compound	space group	case	expt.	theory	remark	result
ilmenite-type NbLiO3	-	Co(Li), 12.5% Co	-	hybrid DFT (HSE06)	-	calculated gap between the highest occupied and lowest unoccupied levels 1.611 eV; net μ_spin per cell 2 μ_B; maximum local spin moment 2.342 μ_B
NiCoCa2N2	#47	v(N)^{0} (next to 2 Ni), 24-atom cell, from the pure elements	-	DFT (r2SCAN)	-	ΔEf 3.06 eV
Zn2AgAu2Sr	#164	-	-	SevenNet-l3i5 (machine-learned potential)	-	E_f -0.40 eV atom⁻¹
Pd4ScLa2Si3	#21	Ga(Si) (5-fold site), 1 in 9	-	DFT (r2SCAN)	-	lattice parameter a 6.080 Å; lattice parameter b 6.100 Å; c-axis lattice parameter 10.46 Å; avg. dopant–NN distance (5 neighbors) 2.562 Å; relative change in mean atomic volume 0.555 %
2H-TaS2	-	P(S), 1 in 16	-	SCAN+rVV10	doubtful: the cells may differ in a second way, such as a distortion that only some of them made, so their differences needn't come from the stated change	energy of substitution 2.05 eV
GaNa3I4	#139	v(Na)^{0} (site 1 of 2), 32-atom cell, from the pure elements	-	PET-OMat-S (machine-learned potential)	-	ΔEf 2.10 eV
TlNa2As	#11	-	-	PET-OMat-S (machine-learned potential)	-	E_f -0.31 eV atom⁻¹
Zn3Zr4Hf	#123	Ti(Zr) (next to 4 Hf, 4 Zn and 4 Zr), 1 in 16	-	r2SCAN+SOC	-	D(E) averaged from about 0.4 eV below to about 0.4 eV above EF 0.759 states/eV per atom
TaNbAu2	Cmm2	(010) surface, 4.2 Å film	-	MS-B86bl	-	electron work function 4.42 eV
2H-SiC	#186	-	refractive index 2.6686 (2H, at 500 nm)	DFT-PBEsol	-	strong-absorption onset (α = 10 μm⁻¹) 4.690 eV; reflectance R at λ = 589 nm 22.77 %; optical constant n at 589 nm 2.826; extinction coefficient κ (λ = 589 nm) 0.000; optical constant n at 193 nm 3.942; extinction coefficient κ (λ = 193 nm) 2.393
PdPtTiMg	#216	Pt(Pd)^{0}, 32-atom cell	-	HSE03	-	D(E) averaged from about 0.4 eV below to about 0.4 eV above EF 0.590 states/eV per atom
Pd5AuBi2	I4/mmm	-	-	DFT-PBEsol	-	average volume per atom 17.3 A^3/atom
Sn3O4	#14	Cu(Sn) (6-fold site), 1 in 12	-	DFT (r2SCAN)	doubtful: it includes the strain energy of another functional's geometry	energy of substitution 4.91 eV
Zr4RhGe	I422	(100) surface, 6.5 Å film	-	HISS+SOC	-	calculated E_gap 0.00 eV
Pd2TeSe6	#162	(11-20) facet, 6.7 Å film	-	HSE12s	doubtful: it includes the strain energy of another functional's geometry	specific surface energy -0.11 J/m2
La2Pt6PdB	R-3m	Ga substituting for Pt, 1 in 24	-	DFT (r2SCAN)	-	D(E) averaged from about 0.4 eV below to about 0.4 eV above EF 0.440 states/eV per atom
PdKH	#63	(100) facet, 5.4 Å film	-	MACE-MPA-0 (machine-learned potential)	-	specific surface energy 0.29 J/m2
PbB2Se4	#97	(100) facet, 14.8 Å film	-	hybrid DFT (HSE06)	-	calculated E_gap 2.32 eV
Ni15Fe4Mn	#123	Mo(Fe) (site 1 of 2), 25% Mo	-	DFT (r2SCAN)	-	lattice parameter a 3.539 Å; c-axis lattice parameter 17.71 Å; avg. dopant–NN distance (12 neighbors) 2.521 Å; relative change in mean atomic volume 1.651 %
AlGa6As7	#5	Al(Ga)^{0} (site 2 of 3), 56-atom cell, from the pure elements	-	DFT-PBEsol	-	ΔEf -0.23 eV
NiRuW2	#139	-	-	DFT-PBEsol	-	elastic stiffness c13 222.0 GPa; elastic stiffness c33 483.1 GPa; elastic stiffness c44 180.3 GPa; Voigt-Reuss-Hill Poisson ratio ν_VRH 0.304; speed of sound (longitudinal, polycrystalline) 5.575 km/s; shear sound speed (polycrystalline) 2.955 km/s
WSeTe	Pmmn	As substituting for Se, 1 in 8	-	SevenNet-0 (machine-learned potential)	doubtful: it includes the strain energy of another functional's geometry	energy of substitution 0.71 eV
MgNi4P2	R-3m	-	-	DFT-PBEsol	without LO-TO splitting	top zone-centre optical mode 395 cm-1
CuCaAs	#157	Ni(Cu), 1 in 9	-	DFT (r2SCAN)	-	net μ_spin per cell 0.926 μ_B; maximum local spin moment 0.710 μ_B